Simulation summary

crystal & system & functional & remark & thermodynamic charge-state transition energy (+3/-1) measured from the valence band top of amorphous InGaZn$_{4}$O$_{7}$ [eV] \\
\hline
N_O defect near the interface between amorphous HfO$_{2}$ and the amorphous InGaZn$_{4}$O$_{7}$ beneath it & in the amorphous InGaZn$_{4}$O$_{7}$, 0.5 Å away from interface 1 & TASK & one site in one model; the glass itself may hold the carrier; the defect moves or rebonds away from this site; the same calculation in HSE06 missed its lab check & 0.90 \\